| Formula | Case | Theory | Remark | Zn 1s BE shift (initial state only) vs. mean Zn BE of the defect-free film [eV] | Initial-state ΔBE(Zn 1s) vs. the same atom without the defect [eV] |
|---|---|---|---|---|---|
| amorphous ternary oxide containing gallium and zinc in a mole ratio of 1 to 5 | Zn atom (bonded to 5 O; 2.78 Å from the defect) at interstitial H (charge +1; as a hydroxyl; nearest metals Zn at 2.4 Å, Zn at 2.5 Å, Zn at 2.5 Å, Zn at 2.6 Å and Zn at 2.8 Å) | r²SCAN | not checked against measurements; a learned potential made the glass; includes a lasting rearrangement of the glass; without the cell's charged background, about 0.2 eV higher per unit of positive charge; with the core hole its sign may differ | -0.07 | 0.12 |
| amorphous ternary oxide containing indium and zinc in a mole ratio of 1 to 1 | Zn atom (bonded to 4 O; 3.10 Å from the defect) at interstitial H (charge +1; as a hydroxyl; nearest metals In at 2.6 Å, In at 2.6 Å, In at 2.8 Å, Zn at 2.9 Å and Zn at 3.1 Å) | r²SCAN | not checked against measurements; a learned potential made the glass; without the cell's charged background, about 0.2 eV higher per unit of positive charge; with the core hole its sign may differ | 0.04 | -0.08 |
| amorphous ternary oxide containing indium and zinc in a mole ratio of 1 to 5 | Zn atom (bonded to 3 O and 1 H; to 4 O without the defect; 1.69 Å from the defect) at an O vacancy holding one H (charge +1; as H on metal; the missing O was bonded to 4 Zn; nearest metals Zn at 1.9 Å, Zn at 2.0 Å, Zn at 2.2 Å, Zn at 2.3 Å and Zn at 2.7 Å) | r²SCAN | not checked against measurements; a learned potential made the glass; without the cell's charged background, about 0.2 eV higher per unit of positive charge; with the core hole its sign may differ | 0.59 | 0.76 |
| amorphous ternary oxide containing gallium and zinc in a mole ratio of 1 to 1 | Zn atom (bonded to 4 O; 2.65 Å from the defect) at interstitial H (charge -1; as a hydroxyl; nearest metals Zn at 2.4 Å, Zn at 2.4 Å, Zn at 2.6 Å, Zn at 2.7 Å and Zn at 3.2 Å) | r²SCAN | not checked against measurements; a learned potential made the glass; metals trap two of the electrons; includes a lasting rearrangement of the glass; without the cell's charged background, about 0.2 eV higher per unit of positive charge; with the core hole its sign may differ | -0.54 | 0.27 |
| InGaZnO4 (amorphous) | Zn atom (bonded to 4 O; to 5 O without the defect; 2.41 Å from the defect) at an O vacancy with one H 2.3 Å away (charge +1; as H on metal; the missing O was bonded to 1 In, 1 Ga and 2 Zn; the metals nearest to the vacant site are Ga at 2.0 Å, Zn at 2.2 Å, Zn at 2.4 Å, In at 3.0 Å and Ga at 3.1 Å) | r²SCAN | not checked against measurements; a learned potential made the glass; without the cell's charged background, about 0.2 eV higher per unit of positive charge; with the core hole its sign may differ | -0.14 | 0.02 |